DFT results

Compound; Symmetry; Case; Method; Remark; Result
SnSi₄C₅; I-4, No. 82; -; hybrid DFT (HSE06); doubtful: it includes the strain energy of another functional's geometry; E_f -0.1 eV/atom
In₃GaAl₃Sb₇; R3m, No. 160; -; DFT (PBEsol); -; compression modulus 48 GPa
spinel MgIn₂O₄; -; -; hybrid DFT (HSE06); -; calculated energy gap 3.5 eV
Ca2MgSe3; Cc; -; vdW-DF-cx; -; calculated smallest direct gap 3.170 eV
Ga5P4Sb; R3m; at 3 GPa; evGW0@r2SCAN; doubtful; calculated smallest direct gap 1.020 eV
YGeS; P4/nmm, No. 129; -; DFT (PBEsol); -; E_f -1.4 eV/atom
GeSn2Te3; C2/m; -; DFT (PBEsol); -; volume 29 Å³/atom
ZrNb₃C₄; Pmmm, No. 47; -; DFT (PBEsol); -; "DOS within ~0.2 eV of EF 0.358 states/eV per atom; G_Hill 205.2 GPa; Hill-averaged Young's modulus 500.9 GPa; ν (Hill average) 0.220; polycrystalline P-wave velocity 8.667 km s⁻¹; shear sound speed (polycrystalline) 5.192 km s⁻¹"
NbCu; P4/mmm; -; DFT (PBEsol); -; volume 14 Å³/atom
V₄Al₃; I4/mmm, No. 139; -; MS0; -; volume 14 Å³/atom
Nb3Se2; I4/mmm; -; DFT (LDA); -; DOS within ~0.2 eV of EF 0.462 states/eV per atom
YTlGeBr₆; P312, No. 149; -; mBEEF; -; volume 37 Å³/atom
Sc₄La; I4/m, No. 87; -; DFT (PBEsol); doubtful; "ρph(300 K) in the ab plane 149.4 μΩ-cm; c-axis electron-phonon resistivity at 300 K 115.8 μΩ-cm; electron-phonon coupling strength λ 0.920; electronic MFP λe (T = 300 K) 1.202 nm"
WGeSi; Cmmm; -; DFT (r2SCAN); -; "unit-cell parameter a 4.625 Å; lattice constant b 7.988 Å; cell parameter along the c axis 4.623 Å; calculated density 11.07 g cm⁻³; average distance from each atom to its closest neighbor 2.622 Å"
Sr₂AlNbO₆; P4/mmm, No. 123; -; DFT (r2SCAN); doubtful; conduction-band effective mass 0.44 m_0
GeHf₃C₃Sn; Amm2, No. 38; -; DFT (LDA); -; DOS within ~0.2 eV of EF 0.357 states/eV per atom